Simulation summary

According to BEEF-vdW on rev-vdW-DF2 geometries, an ordered monolayer of the thiol C11H22S (R-SH → RS* + ½ H2, R = undec-10-enyl) on bare Cu(100) substrate (remark: this kind of calculation missed its lab check; without the metal adatoms that real thiolates bind) has a packing density with the lowest energy per molecule (out of 3.94, 4.51 and 5.26) of 4.51 molecules/nm².
At the RPBE//rev-vdW-DF2 level, the reaction AlH(N(CH3)2)2* → Al(N(CH3)2)2* + H* on Al-terminated D023-ZrAl3(110) shows an activation barrier from the adsorbed reactant of 0.35 eV and an energy of the transition state relative to the gas-phase reactant of -1.42 eV.
At the PBEsol ΔSCF on r²SCAN+rVV10 geometries level, an F atom (bonded to Ge of the surface) of reacted NF3 (split into FN (on Ge and Si), F (on Si) and F (on Ge)) on uncovered (100) face of Si0.5Ge0.5, reconstructed into asymmetric dimers with primitive (2×2) periodicity (surface coverage 0.82 nm⁻²) (remark: one random arrangement of the alloy; other products may be lower) shows a core-level F 1s binding energy (from the vacuum level of the adsorbate-free surface, calibrated to one measured line) of 689.15 eV.
According to HSE06-D3(BJ)//r²SCAN+rVV10, the reaction C2H5* → H* + C2H4(g) (β-hydride elimination; the group's β H atom goes to a surface Sb atom that is three or more bonds from its site) at two bonded surface atoms (Ga-C2H5 and bare Sb) on otherwise unpassivated GaSb(110) surface (1.58 nm² surface cell) (remark: not checked against measurements; its electronic state is in doubt) has an activation barrier of 1.75 eV.
According to RPBE on r²SCAN geometries, Ga on Hf's site in HfC (space group Fm-3m) (rich limits set by the pure elements or spontaneous vacancies, ignoring other compounds) (remark: not checked against measurements) has a solution energy (Hf-rich, Ga from bulk Ga) of 4.88 eV and a solution energy (C-rich, Ga from bulk Ga) of 3.76 eV.
At the rev-vdW-DF2//r²SCAN+rVV10 level, the reaction 1/2 Cl2(g) → Cl(surface) on Cl/Si(111), coverage 1.3 Cl nm⁻², adsorbed on the clean 2×2 adatom/rest-atom reconstruction (1.53 nm² surface cell) (remark: r2SCAN+rVV10 missed its lab check on metals) shows a mean reaction energy (from zero up to this coverage) of -2.51 eV.
According to r²SCAN on HSE06 geometries, a Li(Ga)-H(i) pair in β-Ga2O3 (space group C2/m) (charge +1, spin 1, on the Ga site with 4 O at a mean 1.84 Å, about Cs symmetry, nucleus: Li with 4 O at 1.84 to 1.96 Å and 1 H at 2.11 Å, part of the defect, 1.88 Å from the atom with the most spin) has an isotropic ⁷Li hyperfine coupling a of -3.25 MHz, an axial ⁷Li hyperfine coupling b (A∥ = a + 2b) of 1.38 MHz, a quadrupole coupling eQVzz/h of ⁷Li of 0.17 MHz and a net spin on the atom (in its Voronoi cell) of -0.008 electrons.
According to r²SCAN, an O atom (bonded to 2 In and 2 Ga; 3.36 Å from the defect) at an O vacancy (charge 0; the missing O was bonded to 1 In, 1 Ga and 2 Zn; nearest metals Ga at 1.3 Å, Zn at 1.8 Å, Zn at 1.9 Å, In at 2.4 Å and In at 3.3 Å) in amorphous multicomponent oxide with In, Ga and Zn cations in a mole ratio of 2:3:1 (remark: such values missed their lab check; a learned potential made the glass; the sign means little, as η is near 1) has a quadrupole coupling C_Q of ¹⁷O of 2.26 MHz and a field-gradient asymmetry η of 0.93.
According to r²SCAN, substitutional F on the O site in amorphous In-Zn-O (In:Zn = 2:1) (In–O bond distances of 2.09, 2.09 and 2.12 Å at this oxygen site before the defect is introduced) (remark: a learned potential made the glass; not checked against measurements; one site in one model) has a Fermi level, counted upwards from the conduction band minimum, at which the ion takes two electrons and parts into a neutral O vacancy and a distant ion (charge +1) of 1.12 eV.
According to HSE, bismuth at the aluminum position in corundum (aluminum(III) oxide) (charge state +2) has a distance from Bi to O (the 3 nearest O) of 2.00 Å, a stretching force constant between Bi and O (the 3 nearest O) of 18.5 eV/Å², a distance from Bi to O (the 4th to 6th nearest O) of 2.10 Å and a stretching force constant between Bi and O (the 4th to 6th nearest O) of 10.2 eV/Å².
At the HSE level, interstitial F near the interface of amorphous HfO2 on amorphous InGaZn4O7 (4.6 Å into the amorphous HfO2 from interface 1, bonded to 2 Hf at charge +1, bonded to 3 Hf at charge -1, Fermi level at the VBM of amorphous InGaZn4O7, against F2 molecules) (remark: one site in one model; includes a wider rearrangement of the stack; not checked against measurements) shows a formation energy (charge 0) of -1.36 eV.
At the r²SCAN+rVV10 level, the etch step ClF3(g) → ClF2 (on a further N) + F (on the site's own Si), with none of the surface's bonds parted (the first reaction of ClF3 near the Si-N back bond of (*N)SiF3; once the site has reacted with 2 HF) on amorphous Si3N4 with F and NH surface densities of 4.3 and 4.3 nm⁻², respectively (before the step the site Si has bonds of 1.57, 1.58 and 1.58 (to F) and 1.67 Å (to N), 1.16 nm² slab cell) (remark: this method missed its lab check on barriers; another bond may react more easily; its edge-sharing tetrahedra may be unusually reactive; one patch of a glass that a learned potential made; one site of one small amorphous model; the surface is metastable, as it has a lower form) shows an activation barrier (from the adsorbed state) of 0.08 eV and a transition-state energy (relative to the separated reactants) of -1.12 eV.
According to harmonic transition-state theory on RPBE//rev-vdW-DF2, the reaction Zn(C2H5)(acac)* → Zn(C2H5)* + acac* on Pt(111) (acac: acetylacetonate) (remark: a bond is so stretched that an adsorbate may be little more than its pieces; a pose with a barely broken bond is lower) has a log10 of the forward rate constant in s⁻¹ (200 °C) of 13.0, a log10 of the forward rate constant in s⁻¹ (300 °C) of 13.1 and a log10 of the forward rate constant in s⁻¹ (400 °C) of 13.1.
According to DD-PBE0 on HSE06 geometries, the Pt(Al) defect in wurtzite AlN (charge +2, spin 1/2, about Cs symmetry, nucleus: Al with 4 N at 1.86 to 1.90 Å, 3.23 Å from the atom with the most spin, mean of 2 alike) (remark: the isotropic part lacks core polarization) has an isotropic ²⁷Al hyperfine coupling a of 3.04 MHz and an axial ²⁷Al hyperfine coupling b (A∥ = a + 2b) of 1.84 MHz.
At the binary-encounter-Bethe (BEB) theory on G0W0 levels//ωB97X-D3(BJ) level, gaseous NiBr(NH2) (name: amidobromonickel) (remark: not checked against measurements) shows an electron-impact ionization rate coefficient (Maxwellian electrons, kT = 2 eV) of 3.4e-16 m³/s, an electron-impact ionization rate coefficient (Maxwellian electrons, kT = 3 eV) of 2.6e-15 m³/s, an electron-impact ionization rate coefficient (Maxwellian electrons, kT = 5 eV) of 1.6e-14 m³/s and an electron-impact ionization rate coefficient (Maxwellian electrons, kT = 10 eV) of 7.4e-14 m³/s.
According to ωB97M-V//ωB97X-D3(BJ), the gas-phase dissociation Zr(NCO)(NMe2)3⁺ → Zr(NMe2)3⁺ + NCO (remark: not checked against measurements) has a dissociation energy at 0 K of 3.28 eV.